At the HSE06 on r2SCAN geometries level, an O atom (bonded to 2 In and 2 Zn; 3.07 Å from the defect) at interstitial H (charge -1; as a hydroxyl; nearest metals Zn at 2.5 Å, Zn at 2.7 Å, In at 2.8 Å, In at 2.8 Å and In at 3.0 Å) in amorphous indium-zinc oxide (1:1 In:Zn) (remark: such values missed their lab check; a learned potential made the glass; it may ionize in a larger cell; metals trap two of the electrons, and in HSE06 such forms are almost never as stable as charge +1) shows a quadrupole coupling C_Q of ¹⁷O of -2.19 MHz.
According to DFT-r2SCAN, an In atom (bonded to 5 O at 2.03 to 2.32 Å) (the higher in coupling of 2 such) in amorphous indium-gallium oxide (1:1 In:Ga) (quenched sample no. 7, free of defects) (remark: such values missed their lab check, which had only other elements; a learned potential made the glass) has a quadrupole coupling C_Q of ¹¹⁵In of 166 MHz and a field-gradient asymmetry η of 0.23.
At the r2SCAN+rVV10 on r2SCAN geometries level, a single W atom inserted into an amorphous SiCN:H network with 39 at.% H (averaged over the lowest-energy site in each cell) (remark: not checked against measurements; the glass is a bond-switching model) shows a transition level above valence band (+2/+1) of 0.55 eV and a transition level above valence band (+1/0) of 0.92 eV.
According to DFT-r2SCAN, CuPd [Pm3̄m] (pure shear stress on the (110) plane in the [11̄1] direction) has a strain energy (at 1.4% shear strain) of 0.2 meV/atom and a strain energy (at 3.5% shear strain) of 1.3 meV/atom.
At the DFT (LDA) level, rock-salt (B1) MgO in which 4 Mg are replaced by Sc and 2 Mg are removed, per 16 formula units (lowest-energy arrangement found, stress-free relaxation, SG C2/m, pseudocubic axes chosen so a ≤ b ≤ c, single domain at 0 K with strain fixed) (remark: the same calculation in r2SCAN+rVV10 missed its lab check; r2SCAN+rVV10 misses the rise in permittivity seen in real (Be,Mg)O films) shows a mean static permittivity of 13.0, a static permittivity along a of 13.0, a static permittivity along b of 13.0 and a static permittivity along c of 13.0.
At the rev-vdW-DF2 level, the reaction cyclo[CCCHCHCH]* → CCHCHCHC* on Al-terminated D023-ZrAl3(110) (remark: not checked against measurements) shows a reaction energy (each species adsorbed separately) of 0.64 eV.
According to DD-PBE0 on HSE06 geometries, Sb replacing Hf (Sb_Hf) in ordered Hf₀.₅Zr₀.₅O₂ [Pc] (polar orthorhombic phase, Hf and Zr in alternate (001) planes, charge 0, spin 1/2, about C1 symmetry, nucleus: Zr with 7 O at 2.05 to 2.31 Å, 3.6 Å from the atom with the most spin) (remark: this charge is never the stable one) has a quadrupole coupling eQVzz/h of ⁹¹Zr of -22.0 MHz and a net spin on the atom (in its Voronoi cell) of 0.006 electrons.
According to DD-PBE0 on HSE06 geometries, Cd replacing Ga adjacent to O replacing P (Cd_Ga–O_P) in GaP (charge -1, spin 1/2, about C3v symmetry, nucleus: P with 4 Ga at 2.36 to 2.40 Å, 2.4 Å from the atom with the most spin, mean of 6 alike) (remark: this charge is never the stable one; probably depends on the cell's size; the isotropic part lacks core polarization) has an isotropic ³¹P hyperfine coupling a of 55.0 MHz and an axial ³¹P hyperfine coupling b (A∥ = a + 2b) of 4.59 MHz.
At the PBEsol on HSE06 geometries level, F on O's site next to F on O's site in monoclinic ZrO2 [P21/c] (charge +1, spin 1/2, on the O site with 3 Zr at a mean 2.09 Å and the O site with 3 Zr at a mean 2.09 Å, about C1 symmetry, nucleus: Zr with 7 O at 2.07 to 2.27 Å, 3.28 Å from the atom with the most spin) (remark: not checked against measurements) shows a quadrupole coupling eQVzz/h of ⁹¹Zr of -17.3 MHz.
At the RPBE level, an ordered alloy with S on 1 of 8 N sites in TiN [Fm-3m] (neutral Ti8N7S cell of symmetry Fm-3m, in tension along [100], other stresses relaxed) shows a true tensile stress (at 1% tensile strain) of 4.25 GPa, a true tensile stress (at 2.5% tensile strain) of 9.75 GPa, a true tensile stress (at 5% tensile strain) of 16.9 GPa, a true tensile stress (at 7.5% tensile strain) of 21.6 GPa, a true tensile stress (at 10% tensile strain) of 23.7 GPa and a true tensile stress (at 12.5% tensile strain) of 24.3 GPa.
At the HSE06//r2SCAN+rVV10 level, fluorinated anatase TiO2(101), with 5.2 terminal F and 5.2 bridging F per nm², after adsorbing 0.9 HF per nm² (1.16 nm² cell) shows a shift of the vacuum level from the unmodified surface (against the potential deep in the slab) of -0.05 eV.
According to DFT-PBEsol, Sc on Nb's site at the 1/2⟨111⟩ edge dislocation in Nb [Im-3m] (Burgers vector 1/2⟨111⟩, line along ⟨112⟩, glide plane (110), one defect per 8.0 Å of line) (remark: the same calculation in r2SCAN missed its lab check in other metals) has a binding energy to the dislocation (positive if they attract) of 0.63 eV.
According to HSE06-D3(BJ)//r2SCAN+rVV10, the reaction Al* + 3 F* + iPrOH(g) → Al vacancy + AlF2(OiPr)(g) + HF(g) at a top Al atom (originally bonded to 6 F) on six-coordinate site of α-AlF₃(011̄2) (surface unit cell of 1.92 nm²) (remark: r2SCAN+rVV10 missed its lab check on which materials etch) has an overall reaction energy per atom removed of 5.73 eV.
At the HISS + one-dimensional multiphonon theory with HSE06 coupling level, Ag replacing Al (Ag_Al) in AlN (N↑ − N↓ equivalent to 2 μB at q = 0 and 1 μB at q = -1) (remark: from an extrapolated curve; other routes probably dominate; such values missed their lab check badly, and real capture can be far faster) shows a direct multiphonon capture cross-section at 300 K (hole capture at charge -1) of 3e-23 cm².
At the rev-vdW-DF2 level, gaseous Os(C6H8)(C6H6) (C6H8 has SMILES C1=CCCC=C1) (from the crystal with space group P212121, 4 formula units per primitive cell, hypothetical packing copied from the Ru analogue) shows a lowest harmonic wavenumber of 31 cm-1.
According to r2SCAN with HSE06 band edges, Pb replacing Y (Pb_Y) in rhombohedral YOF [R3̄m] (growth conditions chosen to minimise the dopant's formation energy, chemical potentials of -1.39 eV (Pb) and -8.27 eV (Y) referenced to the elements) (remark: not checked against measurements) has a formation energy with Fermi level at valence band top (charge +1) of -0.96 eV, a formation energy with Fermi level at valence band top (charge -1) of 3.70 eV and a formation energy with Fermi level in mid gap of 0.38 eV.